Simulation summary

Calculations on a vacancy–Si defect pair (V_O–Si_Al) in alpha-aluminum(III) oxide (ground-state structure at each charge state q) with HSE06 hybrid DFT (remark: the supercell may bias an open shell's anisotropy; not checked against measurements) yield a linear strain dependence of the formation energy under in-plane biaxial tension on (001), defect charge -2, Fermi level pinned at the valence band edge of -540 meV/%, a minimum ∂E_form/∂ε over orientations, uniaxial tension along [100] with lateral relaxation, charge state -2, Fermi level at Ev of -259 meV/% and a maximum strain derivative of the defect formation energy over orientations, uniaxial tension along [100], charge state -2, Fermi level at the VBM of -81 meV/%.